Calculated properties

Hf2CuGe4 (Cmcm) (r2SCAN structure, axes c < a < b) was studied in r2SCAN meta-GGA, where its ρλ along the a axis at constant λ equals 16.7 ×10⁻¹⁶ Ω m², its b-axis ρ₀λ figure of merit in the constant-mean-free-path approximation equals 46.7 ×10⁻¹⁶ Ω m², its resistivity–mean free path product for transport along c, constant-λ approximation equals 19.1 ×10⁻¹⁶ Ω m² and its resistivity × mean free path (constant MFP, based on direction-averaged conductivity) equals 22.4 ×10⁻¹⁶ Ω m².
Within transition-state theory on optB88-vdW//r²SCAN+rVV10, the reaction Ru(EtCp)2 → C14H17Ru* + H* (by C-H scission; Ru(EtCp)2 = bis(ethylcyclopentadienyl)ruthenium) at a full inhibitor layer of ethanol (bound by EtOH → C2H5O* + ½ H2; 6.7 per nm²) on clean W(110) (at a gas pressure of 10 Pa, in a 1.48 nm² simulation cell) (remark: not checked against measurements; an unconfirmed saddle; assumes that the H is carried off; with estimated vibrations) is found to have a log10 of the site-normalized net reaction rate in s⁻¹ at 150 °C, with competing channels neglected of -16.7, a log10 of the site-normalized net reaction rate in s⁻¹ at 250 °C, with competing channels neglected of -13.8 and a log10 of the site-normalized net reaction rate in s⁻¹ at 350 °C, with competing channels neglected of -11.9.
Within transition-state theory on r²SCAN+rVV10, dichlorobis(cyclopentadienyl)hafnium adsorbed on a full inhibitor layer of (dimethylamino)trimethylsilane (bound by SiMe3(NMe2) + H* → SiC3H9* + C2H7N; 2.5 per nm²) on a-HfO2 with a surface OH coverage of 6.7 per nm² (at a gas pressure of 10 Pa, in a 1.19 nm² simulation cell) (remark: not checked against measurements; one patch of a glass that a learned potential made; with estimated vibrations) is found to have a log10 of the equilibrium fractional coverage by the intact molecule at 250 °C, ignoring reactions of -7.1.
The reaction Si-H + H2 → Si-H + H2 of one molecule with one Si-H bond in a-Si:H with C_H = 10 at.% (simulation cell: H12Si108) (at one 1.49 Å bond picked as typical, with the attacked Si bonded to 1 H and 3 Si, and the leaving H to 1 Si, in the product) was studied in r²SCAN+rVV10 (remark: a learned potential made the glass), where its QTAIM charge of the attacked Si center equals 0.77 e and its Bader charge of the molecule-derived attacking H equals -0.62 e.
Within r²SCAN+rVV10, one Cr atom on free-standing monolayer 1H-WSe2 with O in place of one Se of the upper face (where it lands from above, in a periodic sheet of 81 atoms) is found to have an absolute HOMO level on the vacuum scale, atom side of -4.04 eV and an E_LUMO − E_vac (atom side) of -3.74 eV.
Within r²SCAN with HSE06 band edges, Al_Li in trigonal NbLiO3 (each chemical potential set to the energy per atom of the pure element) (remark: not checked against measurements) is found to have a defect formation energy at mid-gap of -3.49 eV and a q minimizing the formation energy E_f(q) at EF = Eg/2 above the VBM of 2 e.
A Zn atom (neighbours O at 1.90, 2.04 and 2.12 Å; H at 1.66 Å; nearest metal Ga at 2.79 Å; 1.66 Å from the defect) at an O vacancy holding one H (charge +1; as H on metal; the missing O was bonded to 1 In and 3 Zn; nearest metals Zn at 1.9 Å, Zn at 1.9 Å, Zn at 2.3 Å, In at 2.4 Å and Ga at 3.6 Å) in a-InGaZnO4 (cooling rate 270 K/ps) was studied in HSE06 ΔSCF on r²SCAN geometries (remark: not checked against measurements; a learned potential made the glass; without the cell's charged background, about 0.2 eV higher per unit of positive charge), where its ΔBE(Zn 2p) relative to the Zn mean in the defect-free film equals 0.91 eV.
O at the coincidence interface of Ir(111) with bcc Ta(110) (one solute atom per 0.77 nm², matched at 6:5 surface cells, rotated by 19.5°, Ta strained by 0.8% and -1.3%) was studied in RPBE (remark: the same calculation in r2SCAN missed its lab check; an idealized interface, with no sites tried inside the Ta; the conductor would break within itself first), where its ΔW_sep per solute atom (Rice-Wang), solute on the Ta fracture surface, negative for embrittlement equals -1.69 eV.